First-principles data

[HSE06 on r2SCAN geometries] underdense amorphous InGaZnO4 of density 5.24 g/cm³, In atom (neighbours O at 2.11, 2.14, 2.16, 2.17, 2.25 and 2.30 Å; nearest metal Zn at 3.06 Å; 2.96 Å from the defect) at interstitial H (charge 0; as H on metal; nearest metals Zn at 1.8 Å, In at 2.7 Å, In at 3.0 Å, Zn at 3.4 Å and Zn at 3.5 Å) (remark: a learned potential made the glass; this method's Ga and In couplings were 30 to 70% too small in two measured radicals; the isotropic part lacks core polarization; this form is never the stable one in HSE06): isotropic ¹¹⁵In hyperfine coupling = -34.3 MHz, principal ¹¹⁵In hyperfine value (smallest in size) = -33.0 MHz, principal ¹¹⁵In hyperfine value (middle in size) = -33.9 MHz, principal ¹¹⁵In hyperfine value (largest in size) = -36.0 MHz
[HSE06 on r2SCAN geometries] amorphous indium gallium zinc oxide with an atomic ratio of In:Ga:Zn = 1:2:1, In atom (neighbours O at 2.03, 2.06, 2.08 and 2.12 Å; nearest metal Zn at 3.11 Å; 2.55 Å from the defect) at an O vacancy (charge +1; the missing O was bonded to 1 In, 1 Ga and 1 Zn; nearest metals Ga at 1.9 Å, Zn at 2.3 Å, In at 2.5 Å, Ga at 3.2 Å and Zn at 3.2 Å) (remark: not checked against measurements; a learned potential made the glass; this method's Ga and In couplings were 30 to 70% too small in two measured radicals; the isotropic part lacks core polarization; this form is never the stable one in HSE06): isotropic ¹¹⁵In hyperfine coupling = 241 MHz, principal ¹¹⁵In hyperfine value (smallest in size) = 235 MHz, principal ¹¹⁵In hyperfine value (middle in size) = 235 MHz, principal ¹¹⁵In hyperfine value (largest in size) = 252 MHz
[HSE06 on r2SCAN geometries] amorphous indium gallium zinc oxide with an atomic ratio of In:Ga:Zn = 1:1:4, In atom (neighbours O at 2.08, 2.13, 2.13, 2.20 and 2.21 Å; nearest metal Zn at 3.03 Å; 3.76 Å from the defect) at interstitial H (charge 0; as H on metal; nearest metals Zn at 1.7 Å, Zn at 1.7 Å, Zn at 3.3 Å, Ga at 3.4 Å and In at 3.5 Å) (remark: a learned potential made the glass; the structure isn't a minimum in HSE06; this method's Ga and In couplings were 30 to 70% too small in two measured radicals; the isotropic part lacks core polarization; this form is never the stable one in HSE06): isotropic ¹¹⁵In hyperfine coupling = -61.0 MHz, principal ¹¹⁵In hyperfine value (smallest in size) = -60.1 MHz, principal ¹¹⁵In hyperfine value (middle in size) = -60.5 MHz, principal ¹¹⁵In hyperfine value (largest in size) = -62.3 MHz
[r²SCAN] amorphous indium gallium zinc oxide with an atomic ratio of In:Ga:Zn = 1:1:2, In atom (neighbours O at 2.03, 2.09, 2.13 and 2.19 Å; nearest metal In at 3.05 Å; 2.3 Å from the defect) at an O vacancy (charge +1; the missing O was bonded to 2 In and 2 Zn; nearest metals Zn at 2.0 Å, In at 2.1 Å, In at 2.3 Å, Zn at 2.4 Å and In at 3.2 Å) (remark: not checked against measurements; a learned potential made the glass; this method's Ga and In couplings were 30 to 70% too small in two measured radicals; the isotropic part lacks core polarization; this form is never the stable one in HSE06): isotropic ¹¹⁵In hyperfine coupling = 489 MHz, principal ¹¹⁵In hyperfine value (smallest in size) = 475 MHz, principal ¹¹⁵In hyperfine value (middle in size) = 480 MHz, principal ¹¹⁵In hyperfine value (largest in size) = 512 MHz
[LAK on r2SCAN geometries] amorphous In-Ga-Zn oxide (In:Ga:Zn = 4:1:1), In atom (neighbours O at 2.14, 2.14, 2.16, 2.22 and 2.25 Å; nearest metal In at 3.16 Å; 7.15 Å from the defect) at an O vacancy holding one H (charge 0; as H on metal; the missing O was bonded to 3 In and 1 Zn; nearest metals Zn at 1.6 Å, In at 2.1 Å, In at 2.2 Å, In at 3.6 Å and In at 3.6 Å) (remark: not checked against measurements; a learned potential made the glass; the isotropic part lacks core polarization; this form is never the stable one in HSE06): isotropic ¹¹⁵In hyperfine coupling = 34.4 MHz, principal ¹¹⁵In hyperfine value (smallest in size) = 32.8 MHz, principal ¹¹⁵In hyperfine value (middle in size) = 33.2 MHz, principal ¹¹⁵In hyperfine value (largest in size) = 37.3 MHz
[r²SCAN] amorphous In-Ga-Zn oxide (In:Ga:Zn = 5:1:6), In atom (neighbours O at 2.11, 2.13, 2.14, 2.14 and 2.33 Å; nearest metal Zn at 3.02 Å; 5.2 Å from the defect) at an O vacancy (charge +1; the missing O was bonded to 2 In and 1 Ga; nearest metals Ga at 1.6 Å, In at 2.0 Å, Zn at 3.2 Å, Zn at 3.3 Å and In at 3.3 Å) (remark: not checked against measurements; a learned potential made the glass; this method's Ga and In couplings were 30 to 70% too small in two measured radicals; the isotropic part lacks core polarization; this form is never the stable one in HSE06): isotropic ¹¹⁵In hyperfine coupling = 19.9 MHz, principal ¹¹⁵In hyperfine value (smallest in size) = 17.3 MHz, principal ¹¹⁵In hyperfine value (middle in size) = 17.8 MHz, principal ¹¹⁵In hyperfine value (largest in size) = 24.6 MHz
[LAK on r2SCAN geometries] amorphous In-Ga-Zn oxide (In:Ga:Zn = 2:1:2), In atom (neighbours O at 2.02, 2.03, 2.14 and 2.22 Å; nearest metal Zn at 2.97 Å; 2.06 Å from the defect) at an O vacancy (charge +1; the missing O was bonded to 1 In, 1 Ga and 1 Zn; nearest metals Ga at 1.7 Å, Zn at 1.9 Å, In at 2.1 Å, Zn at 3.3 Å and In at 3.4 Å) (remark: not checked against measurements; a learned potential made the glass; the isotropic part lacks core polarization; this form is never the stable one in HSE06): isotropic ¹¹⁵In hyperfine coupling = 471 MHz, principal ¹¹⁵In hyperfine value (smallest in size) = 434 MHz, principal ¹¹⁵In hyperfine value (middle in size) = 435 MHz, principal ¹¹⁵In hyperfine value (largest in size) = 544 MHz
[r²SCAN] amorphous indium gallium zinc oxide with an atomic ratio of In:Ga:Zn = 2:2:1, In atom (neighbours O at 2.11, 2.16, 2.16, 2.17, 2.28 and 2.39 Å; nearest metal Ga at 3.06 Å; 2.95 Å from the defect) at interstitial H (charge 0; as H on metal; nearest metals Zn at 1.7 Å, Ga at 1.9 Å, In at 2.9 Å, Ga at 3.1 Å and In at 3.1 Å) (remark: a learned potential made the glass; the structure isn't a minimum in HSE06; this method's Ga and In couplings were 30 to 70% too small in two measured radicals; the isotropic part lacks core polarization; this form is never the stable one in HSE06): isotropic ¹¹⁵In hyperfine coupling = -39.2 MHz, principal ¹¹⁵In hyperfine value (smallest in size) = -38.4 MHz, principal ¹¹⁵In hyperfine value (middle in size) = -38.5 MHz, principal ¹¹⁵In hyperfine value (largest in size) = -40.7 MHz
[HSE06 on r2SCAN geometries] amorphous indium gallium zinc oxide with an atomic ratio of In:Ga:Zn = 3:1:1, In atom (neighbours O at 2.04, 2.07, 2.12 and 2.14 Å; nearest metal In at 3.26 Å; 2.08 Å from the defect) with the most spin in its sphere at an O vacancy (charge +1; the missing O was bonded to 3 In; nearest metals In at 2.1 Å, In at 2.1 Å, In at 2.1 Å, Ga at 3.5 Å and In at 3.8 Å) (remark: not checked against measurements; a learned potential made the glass; this method's Ga and In couplings were 30 to 70% too small in two measured radicals; the isotropic part lacks core polarization; this form is never the stable one in HSE06): isotropic ¹¹⁵In hyperfine coupling = 1261 MHz, principal ¹¹⁵In hyperfine value (smallest in size) = 1213 MHz, principal ¹¹⁵In hyperfine value (middle in size) = 1219 MHz, principal ¹¹⁵In hyperfine value (largest in size) = 1352 MHz
[r²SCAN] amorphous In-Ga-Zn oxide (In:Ga:Zn = 2:1:1), In atom (neighbours O at 2.10, 2.13, 2.15, 2.24 and 2.32 Å; nearest metal Ga at 3.04 Å; 2.23 Å from the defect) with the most spin in its sphere at an O vacancy (charge +1; the missing O was bonded to 2 In and 2 Zn; nearest metals Zn at 2.2 Å, In at 2.2 Å, In at 2.3 Å, Zn at 2.5 Å and Zn at 3.5 Å) (remark: not checked against measurements; a learned potential made the glass; it may ionize in a larger cell; this method's Ga and In couplings were 30 to 70% too small in two measured radicals; the isotropic part lacks core polarization; this form is never the stable one in HSE06): isotropic ¹¹⁵In hyperfine coupling = 1290 MHz, principal ¹¹⁵In hyperfine value (smallest in size) = 1263 MHz, principal ¹¹⁵In hyperfine value (middle in size) = 1264 MHz, principal ¹¹⁵In hyperfine value (largest in size) = 1345 MHz
[r²SCAN] amorphous In-Zn oxide (In:Zn = 1:2), In atom (neighbours O at 2.06, 2.13, 2.14, 2.19 and 2.20 Å; nearest metal Zn at 2.92 Å; 3.22 Å from the defect) at an O vacancy (charge +1; the missing O was bonded to 1 In and 3 Zn; nearest metals Zn at 1.7 Å, In at 1.8 Å, Zn at 2.2 Å, Zn at 2.7 Å and In at 3.2 Å) (remark: not checked against measurements; a learned potential made the glass; it may ionize in a larger cell; this method's Ga and In couplings were 30 to 70% too small in two measured radicals; the isotropic part lacks core polarization; this form is never the stable one in HSE06): isotropic ¹¹⁵In hyperfine coupling = 201 MHz, principal ¹¹⁵In hyperfine value (smallest in size) = 196 MHz, principal ¹¹⁵In hyperfine value (middle in size) = 197 MHz, principal ¹¹⁵In hyperfine value (largest in size) = 208 MHz
[HSE06 on r2SCAN geometries] amorphous InZnO_x (In/Zn = 1/1), In atom (neighbours O at 2.14, 2.16, 2.19, 2.30, 2.37 and 2.40 Å; nearest metal Zn at 3.27 Å; 4.62 Å from the defect) at an O vacancy (charge +1; the missing O was bonded to 2 In and 1 Zn; nearest metals In at 1.9 Å, In at 2.0 Å, Zn at 2.1 Å, Zn at 3.4 Å and Zn at 3.4 Å) (remark: not checked against measurements; a learned potential made the glass; it may ionize in a larger cell; this method's Ga and In couplings were 30 to 70% too small in two measured radicals; the isotropic part lacks core polarization; this form is never the stable one in HSE06): isotropic ¹¹⁵In hyperfine coupling = 78.9 MHz, principal ¹¹⁵In hyperfine value (smallest in size) = 78.0 MHz, principal ¹¹⁵In hyperfine value (middle in size) = 78.1 MHz, principal ¹¹⁵In hyperfine value (largest in size) = 80.6 MHz
[HSE06 on r2SCAN geometries] amorphous In-Ga-Zn oxide (In:Ga:Zn = 10:1:1), In atom (neighbours O at 2.06, 2.09, 2.10 and 2.18 Å; nearest metal In at 3.20 Å; 2.05 Å from the defect) at an O vacancy (charge +1; the missing O was bonded to 3 In; nearest metals In at 1.7 Å, In at 2.1 Å, In at 2.7 Å, In at 3.0 Å and In at 3.5 Å) (remark: not checked against measurements; a learned potential made the glass; the structure isn't a minimum in HSE06; this method's Ga and In couplings were 30 to 70% too small in two measured radicals; the isotropic part lacks core polarization; this form is never the stable one in HSE06): isotropic ¹¹⁵In hyperfine coupling = 375 MHz, principal ¹¹⁵In hyperfine value (smallest in size) = 332 MHz, principal ¹¹⁵In hyperfine value (middle in size) = 336 MHz, principal ¹¹⁵In hyperfine value (largest in size) = 459 MHz
[r²SCAN] amorphous indium gallium zinc oxide with an atomic ratio of In:Ga:Zn = 4:2:3, In atom (neighbours O at 2.15, 2.17, 2.18, 2.20, 2.22 and 2.25 Å; nearest metal Zn at 2.98 Å; 4.58 Å from the defect) at interstitial H (charge 0; as H on metal; nearest metals Zn at 1.8 Å, Ga at 2.6 Å, Zn at 2.8 Å, In at 2.8 Å and In at 3.1 Å) (remark: a learned potential made the glass; the structure isn't a minimum in HSE06; this method's Ga and In couplings were 30 to 70% too small in two measured radicals; the isotropic part lacks core polarization; this form is never the stable one in HSE06): isotropic ¹¹⁵In hyperfine coupling = 63.9 MHz, principal ¹¹⁵In hyperfine value (smallest in size) = 58.5 MHz, principal ¹¹⁵In hyperfine value (middle in size) = 59.1 MHz, principal ¹¹⁵In hyperfine value (largest in size) = 74.2 MHz